Calculated properties

Within r2SCAN meta-GGA, Ca2ZrTiO6 (space group P21/c) is found to have a density of 4.36 g/cm³, an energy above competing phases of 13 meV/atom and a cohesive energy of 6.66 eV/atom. Within r2SCAN meta-GGA, Nb2Si3As (space group P4mm, #99) is found to have a density of 6.03 g/cm³, an energy above competing phases of 58 meV/atom, a cohesive energy of 5.48 eV/atom and a states at Fermi level of 0.24 per eV per atom. Within r²SCAN+rVV10, InGaSe2 (space group R3m) is found to have a density of 5.30 g/cm³, an energy above competing phases of 28 meV/atom and a cohesive energy of 3.41 eV/atom. intermetallic La2YMg2 (space group R-3m, #166) was studied in r2SCAN meta-GGA, where its density equals 4.41 g/cm³, its cohesive energy equals 3.16 eV/atom and its states at Fermi level equals 0.886 per eV per atom. WSBr (space group F-43m, #216) was studied in r²SCAN+rVV10, where its density equals 7.99 g/cm³, its energy above competing phases equals 22 meV/atom and its cohesive energy equals 5.03 eV/atom. CaSc3V2Mo2C8 (space group P3m1, #156) was studied in GGA-PBEsol, where its density equals 5.35 g/cm³, its energy above competing phases equals 94 meV/atom and its states at Fermi level equals 0.37 per eV per atom. NiV(PO4)2 (space group P2_1/m, #11) was studied in r²SCAN+U, where its density equals 3.73 g/cm³ and its energy above competing phases equals 45 meV/atom. the cesium copper vanadium oxide Cs2CuVO5 (space group P2_1/m, #11) was studied in r²SCAN+U, where its density equals 4.20 g/cm³ and its energy above competing phases equals 74 meV/atom.